When CuSn3O4 (P4mm) ((001) in-plane biaxial strain of +1.6%, no out-of-plane cell relaxation) is calculated with PBEsol+D3(BJ), the density of electronic states g(E) within roughly 0.2 eV on either side of the Fermi level is 0.228 states/eV per atom. In the lab, Co2MnGa (Fm-3m) shows a saturation moment per atom of 1.01 μB (L21, spontaneous magnetisation at 4.2 or 5 K). When full-Heusler Co2MnGa is calculated with AM05, the magnetic moment per atom is 1.03 μB/atom. We ran MACE-MPA-0 (machine-learned potential) on LiCoF4 (P21/c) (-2% uniaxial strain along [100]) (remark: not the ground state) and found that its ΔE vs. the undeformed cell is 0.815 meV atom⁻¹ and its stress along the uniaxial loading direction (positive for tension) is -1.133 GPa. We ran MACE-MPA-0+D3(BJ) (machine-learned potential) on AuCuIn2O4 (C2/m) (uniaxial strain ε = -0.8% along [100]) and found that its volume per atom is 14.6 Å³/atom. We ran PBE+D3 on AlGa3O6 (R3) (+2% biaxial strain parallel to (0001)) and found that its electron band mass is 0.25 m_e. When titanium tetrachloride (P2/c) (-2.4% biaxial strain parallel to (001)) is calculated with rev-vdW-DF2, the computed direct band gap is 2.382 eV. We ran DFT-LDA on CdHg4S5 (I-4m2) (uniaxial strain ε = +1.5% along [110]) and found that its volume per atom is 24.8 Å³/atom. We ran PW91 on Cu2InGaO4 (P2/m) and found that its electron band mass is 0.42 m_e. When MnB2 (AlB2 type, P6/mmm) at ambient pressure is measured, the saturation moment per atom is 0.0833 μB (bulk magnetic measurements). We ran DFT (PBEsol) on MnB2 (P6/mmm) (at 15 GPa) and found that its magnetic moment per atom is 0.00 μB/atom. When NbMoSe2Te2 (P3m1) is calculated with DFT-LDA, the density of electronic states g(E) within roughly 0.2 eV on either side of the Fermi level is 0.576 states/eV per atom. When MgCdSTe (R3m) (+1% biaxial strain parallel to (11-20)) is calculated with DFT (PBE) (remark: doubtful), the average ε_∞ is 6.365 and the polarization-averaged long-wavelength refractive index is 2.523. We ran mBJ on Hg3S2Se (P3m1) and found that its computed bandgap energy is 0.34 eV. We ran DFT (PBE) on iron monoantimonide (P63/mmc) (moments aligned ferromagnetically) and found that its volume per atom is 17.5 Å³/atom. We ran r2SCAN meta-GGA on zirconium germanate (P4/mmm) and found that its lowest zone-centre optic mode frequency (negative when imaginary) is -540.3 cm⁻¹. We ran DFT (PBEsol) on In5N2P2As (I-4m2) (+2% biaxial strain in the (001) plane) and found that its lattice strain Δd/d_0 of the (001) planes is -2.676 %. We ran PBE0@PBE on HfPtS2Se2 (P3m1) (uniaxial strain ε = +2% along [1-100]) and found that its computed direct band gap is 2.695 eV. When cubic CaVO3 (pressurized to 3 GPa) is calculated with DFT (PBE) (remark: doubtful), the largest atomic spin magnetic moment is 0.303 μ_B. We ran PET-OMAD-S (machine-learned potential) on Li2ScTaTe4 (P2/m) and found that its K_0 is 44 GPa. We ran DFT-LDA on LiNb2O5 (Pmmn) (remark: doubtful: it includes the strain energy of another functional's geometry) and found that its formation energy per atom is -2.94 eV per atom. In the lab, TiO2 (P42/mnm) shows an electronic permittivity of 7.37 (rutile, weighted mean over directions) and a refractive index of 2.71 (rutile, pigment). We ran DFT (PBE) on rutile TiO2 (P42/mnm) and found that its average ε_∞ is 7.732 and its polarization-averaged long-wavelength refractive index is 2.781. When ZnMn2S4 (Fd-3m) is calculated with DFT (PBE), the density of electronic states g(E) within roughly 0.4 eV on either side of the Fermi level is 0.481 states/eV per atom, the spin polarisation in the vicinity of the Fermi level is 66.18 % and the largest atomic spin magnetic moment is 3.883 μ_B. When Mn2AuSi (P4/mmm) is calculated with r2SCAN meta-GGA, the density of electronic states g(E) within roughly 0.4 eV on either side of the Fermi level is 0.569 states/eV per atom and the largest atomic spin magnetic moment is 2.965 μ_B. When CaZn2S2Se (P3m1) is calculated with DFT (PBEsol), the lowest zone-centre optic mode frequency (negative when imaginary) is 28.12 cm⁻¹, the average ε_∞ is 5.723 and the polarization-averaged long-wavelength refractive index is 2.392. When InLiH2F2 (R3m) (at 8 GPa) is calculated with DFT (PBEsol), the unit-cell edge length a is 3.793 Å, the c-axis length is 13.95 Å, the density ρ is 4.638 g/cc, the mean nearest-neighbor separation is 1.849 Å and the avg. NN distance at the In site (8 neighbors) is 2.152 Å. When TiCSi2O8 (P3) is calculated with DFT (PBE), the volume per atom is 15.9 Å³/atom. When MoNbCN (R3m) (at 6 GPa) is calculated with DFT (PBE), the volume per atom is 10.7 Å³/atom. We ran PW91 on Si4GeC3 (P-43m) (-2% uniaxial strain along [111]) and found that its volume per atom is 12.9 Å³/atom. When nickel niobate (P-1) is calculated with vdW-DF-C09, the magnetic moment per atom is 0.22 μB/atom. We ran DFT (PBEsol) on YSc2N3 (P-3m1) (+2% biaxial strain parallel to (10-10)) and found that its c-axis length is 8.134 Å, its density ρ is 4.861 g/cc, its mean nearest-neighbor separation is 2.283 Å, its minimum distance from Y to its nearest neighbors is 2.374 Å, its longest Y bond length in the first coordination shell is 2.396 Å and its lattice strain Δd/d_0 of the (10-10) planes is -0.982 %. We ran DFT (PBEsol) on Lu2InGaSe6 (P-6m2) (at 6 GPa) and found that its ΔV/V is -7.681 %. We ran DFT (PBEsol) on Ta2WRu (P4/mmm) (+3% uniaxial strain along [110]) (remark: without LO-TO splitting) and found that its ω_max(Γ) is 209 cm⁻¹. We ran DFT-LDA on yttrium orthoaluminate (Imma) (-2% biaxial strain parallel to (001)) and found that its computed bandgap energy is 4.14 eV.